r2SCAN+rVV10 run on Pm-3m RbHgF3 (110)/P21/c SrNb2O6 (010) interface finished: work of separation = 1.23 J/m², shortest distance across = 2.09 Å, interface dipole = -0.41 eV
r2SCAN+rVV10 run on Pnma SrNbO3 (010)/P-6m2 TaN (10-10) interface finished: work of separation = 2.55 J/m², shortest distance across = 2.12 Å, contact potential = -3.35 eV